First-principles data

Compound & Symmetry & Functional & Remark & ΔH$_f$ [eV/atom] & expt. \\
\hline
Ta$_2$NbN$_3$ (tantalum niobium nitride) & P6$_3$/mmc & PET-MAD-S 1.6 (machine-learned potential) & - & -1.11 & - \\
GeInN$_2$Nb$_4$ & P$\bar{6}$m2 & MS-B86bl & doubtful: it includes the strain energy of another functional's geometry & -0.60 & - \\
intermetallic Fe$_5$Ir & Cmmm & HSE06 hybrid DFT & - & -0.19 & - \\
ScZrPSe & R3m & SCAN+rVV10 & - & -1.64 & - \\
Sc2O2S & P-3m1 & WC & - & -3.24 & Sc2O2S (hexagonal, P63/mmc): formation enthalpy = -1828 kJ/mol (298 K) \\
TlAlS$_2$ (thallium aluminum sulfide) & I$\bar{4}$m2 & HSE06 hybrid DFT & - & -0.90 & - \\
ordered Hg$_{0.75}$Zn$_{0.25}$S$_{0.75}$Se$_{0.25}$ & P3m1 & DFT (PBEsol) & - & -0.32 & - \\
BrClI$_4$ & P1 & PBEsol+D3(BJ) & doubtful: it includes the strain energy of another functional's geometry & -0.54 & - \\
ordered TaW$_{0.5}$Mo$_{0.5}$P$_2$ & P3m1 & DFT (PBEsol) & - & -0.78 & - \\
ordered PbGe$_{0.75}$Sn$_{0.25}$ & R3m & r²SCAN+SOC & - & 0.18 & - \\
OS$_8$W$_3$ & Cmmm & r2SCAN meta-GGA & - & -0.17 & - \\
Cs3Rb5Se4 & Pm & SCAN & doubtful: it includes the strain energy of another functional's geometry & -1.23 & - \\